Q: What does r²SCAN+U give for the (101) surface of FeIn3Ti2O10 (space group P21) (ending in O over O and TiO2, from the bulk band edges)?
A: The CBM depth below vacuum is 4.28 eV.

Task: estimate the DFT (r2SCAN) result for an electron trapped by its own lattice distortion in Bi6ZnO7(PO4)2 (space group C2, monoclinic) (remark: no self-trapped carrier was found).
Answer: polaron stabilization energy 0.00 eV

Q: What does r²SCAN+rVV10 with HSE06 band edges give for the H interstitial in L-SbOF (in the growth limit that most favours this defect)?
A: The ΔH_f (E_F = E_VBM + E_g/2) is 1.22 eV.

Q: What does hybrid DFT (HSE06) give for a substitutional Sr impurity at the Hf site in HfO2 (space group Pca2_1, orthorhombic) (remark: the host may rearrange around Sr_Hf(+1))?
A: The magnetic moment (q = +1) is 1 μ_B.

Task: estimate the r²SCAN+rVV10 with HSE06 band edges result for a substitutional Li impurity at the Cd site in CdSe (space group P6_3mc, hexagonal) (Wyckoff position 2b at (1/3, 2/3, 0.25), growth conditions that minimize the defect formation energy) (remark: further charges may be stable).
Answer: ΔH_f (E_F = E_VBM + E_g/2) 0.39 eV

Task: estimate the r²SCAN+rVV10 result for BiGaSe (space group P3m1, trigonal).
Answer: exfoliation energy (E_exf) 21.2 meV/Å^2, E_exf 80 meV atom⁻¹, monolayer DOS at E_F 0.15 per eV per atom, vacuum potential jump across the isolated layer 0.92 eV and layer thickness between outermost atomic planes 3.93 Å

Task: estimate the DFT (r2SCAN) result for the (100) surface of Ni2ZnGe (space group Fm-3m) (ending in half a plane of ZnGe over 2 Ni).
Answer: perpendicular relaxation of the outermost zinc atoms away from the slab's central plane -0.10 Å and perpendicular relaxation of the outermost germanium atoms away from the slab's central plane -0.10 Å

Q: What does hybrid DFT (HSE06) give for diffusion of interstitial Ge in GaP (q = +2)?
A: The 3D migration barrier is 1.34 eV.

Q: What does hybrid DFT (HSE06) give for a (001) slab of Ba2P7Cl (space group P2_1/m, monoclinic) (top layer P, then P and Ba, from the bulk band edges)?
A: The CBM depth below vacuum is 2.80 eV.

Task: estimate the r²SCAN with HSE06 band edges result for a substitutional Y impurity at the Ba site in BaLa2PtO5 (space group P4/mbm, tetragonal).
Answer: zero-phonon line (ZPL) for hole capture at q = 0 2.75 eV, Franck–Condon relaxation energy on hole trapping by the 0 charge state 1.15 eV, ⟨ħω⟩ (h⁺ capture, initial q = 0) 63 meV, lower bound on the HR factor for hole capture at charge 0 18.3, classical hole capture barrier (q = 0) 0.56 eV and free-to-bound emission peak (radiative hole capture, initial q = 0) 1.60 eV

Task: estimate the hybrid DFT (HSE06) result for Li on Mg's site in Mg2GaPN4 (space group Pmn21) (remark: further charges may be stable).
Answer: acceptor ionization energy (0/-) 0.73 eV and E_CBM - E(0/-) 3.31 eV

Q: What does hybrid DFT (HSE06) give for diffusion of interstitial S in ZnTe (q = -2)?
A: The 3D migration barrier is 0.99 eV.

Task: estimate the r²SCAN+rVV10 result for InGaSe3 (space group Cmc2_1, orthorhombic).
Answer: layer thickness between outermost atomic planes 7.53 Å, center-to-center distance between adjacent layers in the bulk 10.11 Å and shortest interlayer contact 3.85 Å

Task: estimate the DFT (r2SCAN) result for a neutral Zn vacancy in Na2ZnS2 (space group Ibam) (Zn-rich).
Answer: formation energy E_f 3.27 eV

Q: What does r²SCAN+rVV10 give for a (100) slab of Ba5P4 (space group Cmce, orthorhombic) (top layer P, then 2 Ba, from the bulk band edges)?
A: The VBM depth below vacuum is 4.19 eV.

Q: What does r²SCAN on a learned potential's paths give for diffusion of interstitial Pt in ZrPt5Si (space group P4/mmm, tetragonal) (path: the easiest that leads in all three directions)?
A: The 3D migration barrier is 4.31 eV.